{"formula": "zinc metatitanate", "sg": "P-1", "case": "(100) surface, film 9.9 angstroms in thickness", "xc": "HSE06 hybrid DFT", "average nearest-neighbour interatomic distance [Å]": 1.823, "vertical distance between the film's topmost and bottommost nuclei [Å]": 8.555, "minimum interatomic distance [Å]": 1.745}
{"formula": "Ga2AlP3", "sg": "C2", "case": "(100) surface, film 17.3 angstroms in thickness", "xc": "HSE06@PBE", "theoretical minimum vertical band gap [eV]": 1.841}
{"formula": "MgCoGe", "sg": "P4/nmm", "case": "(100) surface, film 5.8 angstroms in thickness", "xc": "r2SCAN meta-GGA", "electron work function [eV]": 4.2}
{"formula": "K2Na2ThO4", "sg": "C2/m", "xc": "DFT (PBEsol)", "remark": "without LO-TO splitting", "highest-frequency Γ mode without LO–TO splitting [1/cm]": 520}
{"formula": "Sc4Co2Au", "case": "(0001) slab, roughly 14 angstroms thick, using the ordered phase's crystallographic axes, outermost scandium atoms replaced by titanium", "xc": "r2SCAN meta-GGA", "remark": "doubtful", "electron work function [eV]": 3.2}
{"formula": "CaH4SeO6", "sg": "C2/c", "case": "neutral H-site vacancy (site 1 of 2), 24-atom host supercell, chemical potentials taken from the elemental phases", "xc": "optB88-vdW", "ΔEf [eV]": 3.2}
{"formula": "Cu3HgCo4S8", "sg": "R-3m", "xc": "r2SCAN meta-GGA", "density ρ [g/cm³]": 5.536, "average nearest-neighbour interatomic distance [Å]": 2.193, "lattice parameter a [Å]": 6.746, "lattice parameter c [Å]": 20.17, "mean interatomic distance between mercury and its 2 nearest neighbouring atoms [Å]": 2.360, "mean interatomic distance between copper and its 2 nearest neighbouring atoms [Å]": 2.168}
{"formula": "Ag2CdGeS4", "sg": "Pmn21", "case": "Mo at the Ag position, 1/8 substitution", "xc": "HSE06 hybrid DFT", "theoretical widest DOS gap near the Fermi level EF [eV]": 0.942, "theoretical E_LUMO − E_HOMO [eV]": 0.942, "net spin magnetization integrated over the cell [Bohr magnetons]": 1, "maximum local spin moment [Bohr magnetons]": 0.587, "experiment": "undoped Ag2CdGeS4 (orthorhombic, Pna2_1, Pna21): band gap = 2.32 eV"}
{"formula": "C14 CeOs2", "case": "(10-10) surface, film 4.6 angstroms in thickness", "xc": "r2SCAN meta-GGA", "electron work function [eV]": 2.9}
{"formula": "Fe3PtNi2", "case": "(110) slab, roughly 7 angstroms thick, using the ordered phase's crystallographic axes", "xc": "DFT (PBEsol)", "density of states within about 0.2 eV of the Fermi energy [states/eV per atom]": 1.040, "spin polarization near EF [%]": -63.83, "maximum local spin moment [Bohr magnetons]": 2.997}
{"formula": "Pt2GeBi", "sg": "Pbcm", "case": "(010) surface, film 10.9 angstroms in thickness", "xc": "HSE12", "electron work function [eV]": 4.4}
{"formula": "ScTi5N6", "sg": "C2/m", "case": "C at the N position (site 2 of 2), 1/24 substitution", "xc": "r2SCAN meta-GGA", "lattice parameter a [Å]": 5.235, "lattice parameter b [Å]": 9.068, "lattice parameter c [Å]": 5.240, "avg. dopant–NN distance (6 neighbors) [Å]": 2.122, "ΔV/V (per-atom volumes) [%]": 0.314}